Simulation summary

$\mathrm{Au_{i}}$ diffusion in TiAlN$_2$ (I4$_1$/amd) (atomically ordered alloy) was studied in PBEsol on r2SCAN geometries (remark: not checked against measurements), where its migration energy along [100] equals 1.71 eV, its barrier to long-range 3D migration equals 1.98 eV and its solution energy at the highest saddle point, relative to bulk Au equals 13.40 eV.
the tetragonal P42/nmc phase of ZrO$_2$ with Gd (12.5% of cation sites) and Ce (6.25% of cation sites), charge-balanced by vacancies on 3.12% of the O sublattice (zero external stress, random alloy modelled by one Zr$_{26}$Gd$_4$Ce$_2$O$_{62}$ SQS) was studied in HSE06 (remark: not checked against measurements; the tetragonal cell is distorted, and is tetragonal only on average), where its ⟨ε$_∞$⟩ equals 4.62.
Within harmonic transition-state theory on optB88-vdW//rev-vdW-DF2, the fragmentation of the adsorbed Al(acac)Cl complex into surface-bound AlCl and acac species on RhAl(110) terminated by a layer of aluminum and rhodium atoms (acac: acetylacetonate) (remark: the same calculation in rev-vdW-DF2 missed its lab check on barriers; no saddle was found on the path) is found to have a log10 of the forward rate coefficient in s⁻¹ at 200 °C of 4.1, a log10 of the forward rate coefficient in s⁻¹ at 300 °C of 6.0, a log10 of the forward rate coefficient in s⁻¹ at 400 °C of 7.3 and a log₁₀(k_−1/s⁻¹), reverse step, per site with θ = 1 for each reacting adsorbate, T = 300 °C of 13.1.
the ferroelectric orthorhombic phase of ZrO$_2$ with 12.5% Ce on cation sites, the dopants filling neighbouring cation layers perpendicular to [010] one after another (σ = 0, Zr$_{28}$Ce$_4$O$_{64}$ cell, uniform +P → tetragonal → −P switching) was studied in HSE06 on r2SCAN+rVV10 geometries, where its computed E$_{gap}$ (at the transition state) equals 4.02 eV.